Crystal  Functional  Remark  n-type SBH [eV]  p-type SBH [eV]
Fm-3m TaN(100) on Fm-3m NaI(100)  r²SCAN+rVV10 with HSE06 band edges  this method failed a lab check: a barrier's change between two metals on one substrate  0.592  3.88